{"formula": "am-SiO2 with a surface OH concentration of 4.1 per nm²", "case": "C atom (bonded to H, O and 2 C) of intact adsorbed AlMe2(OiPr), coverage 0.69 × 10¹⁴ cm⁻²", "xc": "r2SCAN ΔSCF on r2SCAN+rVV10 geometries", "remark": "its lab check passed, but had no case like this; one small patch, and a learned potential made the glass; the surface is metastable, as it has a lower form; at best metastable, as a reacted form is lower", "core-level C 1s binding energy (from the vacuum level of the adsorbate-free surface, calibrated to one measured line) [eV]": 292.74}
{"formula": "clean Ru(0001)", "case": "C atom (in C6H7; bonded to 3 C, and to Ru of the surface) of reacted Pt(MeCp)Me3 (split into C2H6Pt (on Ru), C6H7 (on Ru) and CH3 (on Ru)), coverage 0.99 × 10¹⁴ cm⁻²", "xc": "r2SCAN ΔSCF on r2SCAN+rVV10 geometries", "remark": "its lab check passed, but had no case like this; other products may be lower", "core-level C 1s binding energy (from the Fermi level, calibrated to one measured line) [eV]": 284.18}